Q: What does GW (G0W0@PBE) give for fluorite ZrO2?
A: The theoretical energy gap is 4.8 eV.
When ZrO2 (Fm-3m) is measured, the band gap is 5.8 eV (cubic fluorite, indirect).

Q: What does DFT (PBEsol) give for ScMn2Sb2 in P-3m1, #164?
A: The mass density is 6.235 g/cc, the mean distance to the closest neighbouring atom is 2.662 Å, the unit-cell edge length a is 4.271 Å, the lattice constant c is 6.717 Å and the ⟨d⟩ from the Sc site to its 6 NNs is 2.944 Å.

Q: What does DFT (PBE) give for Cr4TiCN4 in P3m1?
A: The mass density is 6.331 g/cc, the mean distance to the closest neighbouring atom is 2.033 Å, the unit-cell edge length a is 2.726 Å, the lattice constant c is 13.20 Å and the ⟨d⟩ from the Cr site to its 6 NNs is 2.028 Å.

Q: What does DFT (PBEsol) give for Al2AsSb in Pmn21 (-4.5% uniaxial strain along [010])?
A: The electron effective mass is 0.32 m0.